Computed values

According to r²SCAN, one N atom replacing one O atom in amorphous Ga-Zn oxide (Ga:Zn atomic ratio 5:1) (charge -1, as a nitride ion, with N bonded to Ga at 1.87 Å, Ga at 1.89 Å, Zn at 1.93 Å, Zn at 2.00 Å) (remark: a learned potential made the glass) has a maximum harmonic wavenumber ν̃_max of the defect atoms, host held fixed of 753 1/cm and a q_Bader of that N of -1.59 e.
According to rev-vdW-DF2, the AlF3 adsorbate on the Al/Ni-terminated NiAl(110) facet (remark: this method missed its lab check) has an adsorption energy E_ads (negative = bound) of -1.89 eV and a formation energy w.r.t. Al(s) + HF(g) + H2(g) of -5.62 eV.
At the optB88-vdW//rev-vdW-DF2 level, SiCl3F/PtSi(011), Si-terminated, axes b < a < c (remark: the same calculation in rev-vdW-DF2 missed its lab check on binding energies) shows a ΔG_ads (harmonic approximation, 200 °C, 10 Pa) of 0.72 eV, a ΔG_ads (harmonic approximation, 300 °C, 10 Pa) of 0.95 eV and a ΔG_ads (harmonic approximation, 400 °C, 10 Pa) of 1.19 eV.
According to HSE06-D3(BJ)//r²SCAN+rVV10, the reaction H* + H* → H2(g) (recombinative desorption) at neighbouring atoms of two dimers in one row (Si-H and Ge-H) on H-covered Si0.5Ge0.5(001)-2×1, strained to the lattice of Si (−2.0%) (2.36 nm² cell) (remark: not checked against measurements; one random arrangement of the alloy) has an energy change of reaction, final state = separated products of 2.11 eV, a surface reaction energy excluding product desorption of 2.02 eV and an energy of desorption of the gaseous product of 0.09 eV.
At the HSE06-D3(BJ)//r²SCAN+rVV10 level, the reaction O-SiMe2(NMe2)* + H2O2 → O-SiMe(NMe2)(OMe)* + H2O (oxidant's insertion; following O-H* + SiMe2(NMe2)2 → O-SiMe2(NMe2)* + HNMe2; the grafted Si is bonded to one O of the surface) on α-cristobalite SiO2(101) with 4.9 single silanols per nm² (1.63 nm² cell) (remark: not checked against measurements; a structure isn't fully relaxed) shows a barrier height referenced to the adsorbed state of 2.39 eV, an apparent barrier referenced to separated reactants of 1.73 eV and a reverse activation energy from the adsorbed products of 6.05 eV.
At the rev-vdW-DF2 level, COH adsorbed on Mo(110) (remark: this method missed its lab check) shows a formation energy relative to CH4(g), H2O(g) and H2(g) of 0.91 eV.
According to LAK on r²SCAN geometries, gallium-doped SiGe (F-43m) with a dopant concentration of 7.3×10²⁰ atoms/cm³ (3.12% of the germanium replaced) (ordered alloy, periodic array of neutral dopants, at the undoped r2SCAN lattice, no spin-orbit coupling) (remark: not checked against measurements) has a valence band maximum relative to the Fermi level in the undoped crystal with the same hole density and a uniform neutralising background of 0.289 eV.
According to transition-state theory on r²SCAN+rVV10, the reaction Mo(MeCp)(CO)2(NO) → O* + C8H7MoNO2* (Mo(MeCp)(CO)2(NO) = dicarbonyl(methylcyclopentadienyl)(nitrosyl)molybdenum) at a full inhibitor layer of (dimethylamino)trimethylsilane (bound by SiMe3(NMe2) → SiC5H14N* + ½ H2; 2.0 per nm²), less one molecule per cell, on bare W(110) (1.48 nm² cell, gas at 10 Pa) (remark: not checked against measurements; an upper limit; with estimated vibrations) has a decadic logarithm of the reaction probability per incident molecule at 250 °C of 0.0.
According to ωB97M-V/SMD//B3LYP-D4, the aqueous cleavage of the Si-N bond of SiH3-NHSiH3 (a cluster model of hydrogen-rich nitride or polysilazane) by F⁻ (3 further explicit waters, etchant at 1 mol/L, associative path) (remark: this method missed its lab check; no saddle was found, so a constrained structure stands in for it) has a Gibbs free energy change from the isolated reactants to transition state 3 (silicon–nitrogen bond scission) at 25 °C of 74.9 kJ/mol.
According to HSE06-D3//r²SCAN+rVV10, H2S adsorbed on hydroxylated α-Al2O3(1-102), with 4.1 terminal OH and 4.1 bridging OH per nm² (coverage 0.82 per nm², reacted: split into SH (on Al) and H (on O), 1 S-H bond opened) (remark: not checked against measurements; other products may be lower) has an E_ads for reactive adsorption from the gas phase (negative if exothermic) of -1.71 eV.
According to scalar-relativistic r²SCAN, the Ca–Bi pair (neutral atoms, isolated) (lowest electronic state found, positive if the Bi end is positive) has a net electric dipole at a pair distance of 0.3 Å of 3.24 D, a net electric dipole at a pair distance of 0.35 Å of 3.19 D, a net electric dipole at a pair distance of 0.4 Å of -0.75 D, a net electric dipole at a pair distance of 0.45 Å of -2.13 D, a net electric dipole at a pair distance of 0.5 Å of -2.66 D and a net electric dipole at a pair distance of 0.6 Å of -3.78 D.
At the RPBE on r²SCAN geometries level, Ir on Mo's site in amorphous MoN (mean over sites) (remark: not checked against measurements; a learned potential made the glass; only 2 sites gave a value; sites were chosen for an easy hop of the host's atom) shows a binding energy with an adjacent molybdenum vacancy, positive when binding is favorable of 0.34 eV.
At the RPA@PBEsol//r²SCAN+rVV10 level, CF2 on clean TiN(100) (coverage 0.86 per nm², intact) (remark: not checked against measurements) shows an adsorption energy (negative if bound) of -1.87 eV.
According to r²SCAN, an O atom (bonded to 1 In and 3 Zn; 3.28 Å from the defect) (the lower in coupling of 2 such) at an O vacancy holding one H (charge -1; as H on metal; the missing O was bonded to 4 Zn; nearest metals Zn at 1.3 Å, Zn at 1.7 Å, Zn at 1.7 Å, Zn at 2.8 Å and In at 3.3 Å) in a-InZnO (In:Zn = 1:3) (remark: such values missed their lab check; a learned potential made the glass; it may ionize in a larger cell; metals trap two of the electrons, and in HSE06 such forms are almost never as stable as charge +1; includes a lasting rearrangement of the glass) has a ¹⁷O quadrupolar coupling constant C_Q of -2.87 MHz and a quadrupole asymmetry parameter η of 0.66.
At the HSE06 level, the point defect Ba(Si) in diamond cubic Si shows a max. stable charge state q of 1 e and a lowest stable charge state of -1 e.
According to DD-PBE0 on HSE06 geometries, the V(O)-C(N) complex in sinoite (Si2N2O) (charge +2, spin 1/2, about C1 symmetry, nucleus: C with 3 Si at 1.80 to 1.81 Å, part of the defect and with the most spin) has a ¹³C isotropic hyperfine parameter a_iso of 62.3 MHz, a dipolar part of the ¹³C hyperfine interaction, (A∥ − A_iso)/2 of 67.4 MHz and an atomic spin population (Voronoi partitioning) of 0.808 electrons.
According to HSE06 on r²SCAN geometries, an O atom (bonded to 2 Ga and 2 Zn; 3.73 Å from the defect) at interstitial H (charge -1; as a hydroxyl; nearest metals Zn at 2.5 Å, Zn at 2.6 Å, Ga at 2.9 Å, In at 3.4 Å and Ga at 3.5 Å) in amorphous In-Ga-Zn-O (In:Ga:Zn = 1:1:2) (remark: such values missed their lab check; a learned potential made the glass; metals trap two of the electrons, and in HSE06 such forms are almost never as stable as charge +1) has a ¹⁷O quadrupolar coupling constant C_Q of -2.01 MHz.
According to PBEsol, substitutional Mn on Si sites at the (110) twin boundary of MnP-type NiSi (one solute atom per 0.68 nm²) (remark: not checked against measurements) has a minimum segregation energy over all sites, relative to a substitutional site in bulk NiSi (negative if bound) of -0.81 eV.
According to RPBE ΔSCF on r²SCAN+rVV10 geometries, a surface Ru atom (bonded to 6 Al and 4 Ru, and to Cl of the adsorbate; 0.1 Å above the adsorbate-free surface's top heavy atom; one of 2 alike) beside intact adsorbed SOCl2 on RuAl(110) (clean surface) (coverage 1.00 per nm²) (remark: its lab check passed, but had no case like this; partly dissociated, with a bond stretched by over 18%; at best metastable, as a reacted form is lower) has a Ru 3d5/2 binding energy shift relative to the substrate peak of 0.09 eV.
At the r²SCAN level, silicon at the coincidence-lattice interface between the (110) face of Mo and the (0001) face of Ru (substituting on the most open Mo site, one solute atom per 1.05 nm², matched at 15:16 surface cells, rotated by 24.7°, Ru strained by 3% and 0.9%) (remark: not checked against measurements; an idealized interface, with no sites tried inside the Ru) shows a segregation energy ΔE_seg from a bulk Mo substitutional site (negative if bound) of -0.53 eV.
According to TASK, trigonal Ni2In3 (space group P-3m1, trigonal) (remark: not checked against measurements) has a spin-summed Fermi surface area of 20.7 Å⁻², a Fermi velocity averaged over the Fermi surface of 8.51 ×10⁵ m/s and a g(E_F), electronic density of states per atom at the Fermi level of 0.293 states/(eV atom).
At the r²SCAN+rVV10//rev-vdW-DF2 level, the reaction Mo((CH3)3CN)* → MoN* + CH3C(CH3)CH3* on Mo/N-terminated β-Mo2N(001) (remark: the same calculation in rev-vdW-DF2 missed its lab check; the program warned about an electronic state; the barrier may be too low, as DFT didn't follow the whole path) shows an activation energy from the adsorbed reactant of 1.66 eV.
According to PBE0-D3(BJ)//ωB97X-D3(BJ), the gas-phase abstraction Ta((CH3)3CN)(N(CH3)2)3 + H → Ta((CH3)3CN)(CH3NCH2)(N(CH3)2)2 + H2 (remark: the same calculation in ωB97M-V missed its lab check on activation energies) has a Δ‡H at 298 K (doublet PES, referenced to separated reactants) of -0.1 kJ/mol.
At the harmonic transition-state theory on RPBE//rev-vdW-DF2 level, CCHCHCCHCHCH2CO* dissociation to CCHCHCCHCHCHCO* + H* at the (211) surface of rhodium shows a log10 of the forward rate constant in s⁻¹ at 200 °C of 6.8, a log10 of the forward rate constant in s⁻¹ at 300 °C of 8.0, a log10 of the forward rate constant in s⁻¹ at 400 °C of 8.7 and a log10 of the backward rate constant in site⁻¹ s⁻¹ at 300 °C and unit coverages of 6.5.
At the HSE06 ΔSCF on r²SCAN geometries level, the O atom (of those within 4 Å) whose 1s level changes most at an O vacancy holding one H (charge -1; with two electrons trapped on metals) in amorphous In-Ga-Zn-O (In:Ga:Zn = 5:1:3) (remark: not checked against measurements; a learned potential made the glass; most sites may ionize in a larger cell; most sites are probably less stable than at charge +1) shows an O 1s ΔBE spread (1σ over 6 sites) of 0.49 eV.
At the PBEsol level, perovskite-type SrTiO3 co-doped on the Ti sublattice with 1 Ga and 1 Ta per 4 formula units (lowest arrangement found, stress-free, space group P4, pseudocubic axes a ≤ b ≤ c) (remark: not checked against measurements; functionals disagree on whether it's polar; the cell is polar, so this may be a frozen ferroelectric's response; omits the quantum motion that keeps real SrTiO3 non-polar; includes local shifts around the defects) shows an ionic dipole moment per unit volume from formal charges of 5.5 μC cm⁻².
At the RPBE//rev-vdW-DF2 level, Mo(OH)* → MoO* + H* on the Si-terminated Mo3Si(110) surface (remark: this method puts whole depositions too far uphill) shows a reaction energy at infinite separation of the adsorbed species of 0.21 eV.
At the r²SCAN+rVV10 level, ZB GaN containing 4.17% zinc and 2.08% niobium (cation basis) (stress-free, one quasi-random Ga45Zn2NbN48 cell) (remark: not checked against measurements) shows a cell parameter a of 4.502 angstrom.
At the r²SCAN level, the O(i)-Al(Si) complex in 4H-SiC (space group P6_3mc, hexagonal) (4H polytype, charge -1, Cs symmetry, local vibrational mode: the only one, an asymmetric C-O-Si stretch) shows a harmonic vibrational wavenumber of 1250 1/cm, a harmonic wavenumber after ¹⁶O → ¹⁸O isotopic substitution of the defect's oxygen of 1205 1/cm and a harmonic LVM frequency ω with ¹³C instead of ¹²C at one C neighbor 1.42 Å from the defect O atom of 1238 1/cm.
At the HSE06 level, the point defect Sc(Ge) in tetragonal GeSi3 (space group P-4m2, tetragonal) (an ordered alloy) (remark: less sure for a partly filled d or f shell; a charge may not be stable; this method missed its lab check) shows a (0/+) thermodynamic transition level above the valence band edge of 0.12 eV, a donor ionization energy (0/+) of 0.80 eV, an acceptor ionization energy (-/0) of 0.26 eV and a (-/0) thermodynamic transition level below the conduction band edge of 0.67 eV.
According to ωB97M-V//ωB97X-D3(BJ), the reaction V(SH)(g) + e⁻ → V⁺(g) + SH(g) + 2e⁻ (remark: not checked against measurements) has a thermodynamic threshold (T = 0 K) of 9.75 eV.
According to transition-state theory on optB88-vdW//r²SCAN+rVV10, the reaction N-H* + Hf(NO3)4 → N-Hf(NO3)3* + HNO3 at a full inhibitor layer of acetic acid (bound by AcOH + NH2* → C2H3O2* + NH3; 4.3 per nm²) on a-Si3N4 slab terminated by NH2 (4.3 nm⁻²) and NH (4.3 nm⁻²) (1.16 nm² cell, gas at 10 Pa) (remark: not checked against measurements; from a constrained structure, not a true saddle; its edge-sharing tetrahedra may be unusually reactive; one patch of a glass that a learned potential made; the slab has a lower form; with estimated vibrations) has an Arrhenius activation energy for reaction from the adsorbed state (250 °C) of 1.78 eV, a log10[k(250 °C)/s⁻¹] for the adsorbed precursor state reacting of -4.1, a common logarithm of the rate coefficient for the reverse process (per second) at 250 °C of 12.3 and a decadic logarithm of the reaction probability per incident molecule at 250 °C of -11.8.